Computed values

According to r²SCAN, V2MnP4O14 in P-1 has a largest atomic spin magnetic moment of 4.640 μ_B.
According to GGA-PBEsol, Al3VO6 in R3 has a largest atomic spin magnetic moment of 1.474 μ_B.
According to GGA-PBE, G-phase Co16Ta6Si7 has a largest atomic spin magnetic moment of 0.000 μ_B.
At the revPBE level, NiFeO2 in C2/m shows a largest atomic spin magnetic moment of 3.518 μ_B.
At the r²SCAN level, Co3FeP4O16 in Pm shows a largest atomic spin magnetic moment of 4.160 μ_B.
At the GGA-PBEsol level, SbFeO3 in R3c (remark: not the ground state; doubtful) shows a largest atomic spin magnetic moment of 3.863 μ_B.
At the r²SCAN level, Fe5Li3Na2O10 in P-1 shows a largest atomic spin magnetic moment of 4.100 μ_B.
According to PBE+U, MnAgLa4O8 in Cmmm has a largest atomic spin magnetic moment of 3.860 μ_B.
At the PBE+U level, VCdCuF6 in P-31c shows a largest atomic spin magnetic moment of 1.990 μ_B.
According to GGA-PBEsol, an ultrathin sheet of VSeTe (+0.5% biaxial strain in its plane) has a largest atomic spin magnetic moment of 1.017 μ_B.
According to r²SCAN, NbNiCa2O6 in P2_1/m has a largest atomic spin magnetic moment of 1.110 μ_B.
According to GGA-PBE, CoNaF4 in Cmmm (-1% biaxial strain in the (001) plane) has a largest atomic spin magnetic moment of 3.195 μ_B.